First-principles data

At the r2SCAN+rVV10 level, an isolated sheet of rhombohedral C₂MnO₆ in R-3 (4 ML) shows a largest spin moment on one atom of 2.693 μB.